Simulation summary

crystal & space group & theory & enthalpy of formation [eV atom⁻¹] \\
\hline
Pt4Sn3Ge & P63/mmc & r2SCAN meta-GGA & -0.53 \\
monoclinic Sr₁₅Ti₁₆SnO₄₈ & Cm, No. 8 & HSE06 hybrid DFT & -3.21 \\
Li2AuSc2O4Cl & R-3m & r2SCAN meta-GGA & -2.62 \\
trigonal Cu₂SiO₃ & P-3, No. 147 & r2SCAN meta-GGA & -1.62 \\
monoclinic ZrSnO₃ & P2₁/c, No. 14 & HSE06 hybrid DFT & -2.62 \\
monoclinic RbY₂InSe₄ & P2/m, No. 10 & r²SCAN+rVV10 & -1.77 \\
triclinic Zr₃Ti₃Mo₄Te₃Se₇S₁₀ & P1, No. 1 & r²SCAN+rVV10 & -1.20 \\
triclinic LiCu₁₅InB₁₅S₃₂ & P1, No. 1 & B3LYP & -0.46 \\
Sr6Mg2Sb2Te5 & R-3m & r²SCAN+rVV10 & -1.67 \\
orthorhombic RaCa₂La₉Cu₆N₁₂ & Amm2, No. 38 & r2SCAN meta-GGA & -1.04 \\
tetragonal KLiCo₂Ga₅ & I4/mcm, No. 140 & DFT (PBEsol) & -0.04 \\
trigonal ZnHfN₂ & P3m1, No. 156 & r2SCAN meta-GGA & -1.17 \\
monoclinic Ti₇O₉ & C2/m, No. 12 & r²SCAN+U & -2.92 \\
rhombohedral Pb₅O₆ & R3c, No. 161 & r2SCAN meta-GGA & -1.01 \\
orthorhombic Pt₂NiGa & Pmmn, No. 59 & r2SCAN meta-GGA & -0.42 \\
rhombohedral RhTi₃Se₆ & R-3, No. 148 & r2SCAN meta-GGA & -1.17 \\
cubic Co₁₆Ni₁₃ & I-43m, No. 217 & r2SCAN meta-GGA & 0.07 \\
Ba4Zr4Al14Te & P2/m & r2SCAN meta-GGA & -0.52 \\
Cs2GaReN4 & I-4 & r²SCAN+rVV10 & -0.53 \\
tetragonal W₅Ge₃ & P4mm, No. 99 & r2SCAN meta-GGA & 0.23 \\
tetragonal MnFeCo₂ & P4/mmm, No. 123 & r2SCAN meta-GGA & -0.20 \\
tetragonal K₂BiPaO₆ & P4/mmm, No. 123 & r2SCAN meta-GGA & -2.32 \\
rhombohedral Al₂GeSe & R-3m, No. 166 & r2SCAN meta-GGA & -0.26 \\
trigonal K₂Nd₁₈Te₂₁ & P-3, No. 147 & r²SCAN+rVV10 & -1.69 \\